With GGA-PBE, we obtain for Sc2YN3 in C2/m ((001) biaxial strain, ε = +0.5%) a strain energy of 0.824 meV atom⁻¹ and a mean in-plane stress (negative in compression) of 2.058 GPa.

With PET-OMAD-S (machine-learned potential), we obtain for VHf2C3 in C2/m (uniaxial [010] strain of -1%) a strain energy of 1.483 meV atom⁻¹ and a σ_uniaxial (tensile > 0) of -4.272 GPa.

With GGA-PBEsol, we obtain for AlGaN2 in P3m1 (-1.5% axial strain along [1-100] at fixed cross-section) a strain energy of 2.918 meV atom⁻¹ and a σ_uniaxial (tensile > 0) of -5.557 GPa.

Calculations on Zn2SSe in P3m1 ((0001) biaxial strain, ε = +1%) with SevenNet-0 (machine-learned potential) yield a strain energy of 1.593 meV atom⁻¹ and a mean in-plane stress (negative in compression) of 1.154 GPa.

Calculations on NbTaLi2O6 in Amm2 ((100) biaxial strain, ε = +1.5%) with GGA-PBEsol yield a strain energy of 1.671 meV atom⁻¹ and a mean in-plane stress (negative in compression) of 1.566 GPa.

Calculations on ZnCd6S7 in I-4m2 (-3% (110) biaxial strain, out-of-plane dimension fixed) with DFT-LDA (remark: doubtful) yield a strain energy of 22.13 meV atom⁻¹.

Calculations on a 2D slab of H2CdO2 (isotropic in-plane strain of +2%) with GGA-PBEsol yield a strain energy of 2.957 meV atom⁻¹ and a mean normal membrane stress (tension positive) of 1.301 N/m.

With GGA-PBEsol, we obtain for anatase-type ZrO2 (uniaxial [001] strain of -1%) a strain energy of 0.637 meV atom⁻¹ and a σ_uniaxial (tensile > 0) of -1.276 GPa.

Calculations on GeSi4C5 in I-4m2 (+2.4% biaxial strain in the (001) plane, other dimensions held) with DFT-LDA yield a strain energy of 18.69 meV atom⁻¹ and a mean in-plane stress (negative in compression) of 11.49 GPa.

Calculations on SnTiBa2O6 in Fm-3m ((110) biaxial strain, ε = +1.5%) with GGA-PBE yield a strain energy of 5.530 meV atom⁻¹ and a mean in-plane stress (negative in compression) of 4.366 GPa.

With WC, we obtain for SnGeO4 in Cmmm (+3% axial strain along [001] at fixed cross-section) (remark: doubtful: it includes the strain energy of another functional's geometry) a strain energy of 25.67 meV atom⁻¹.

Calculations on Zr2GeSiO8 in I-4 ((001) biaxial strain, ε = -3%) with CHGNet 0.3.0 (machine-learned potential) yield a strain energy of 21.14 meV atom⁻¹ and a mean in-plane stress (negative in compression) of -11.13 GPa.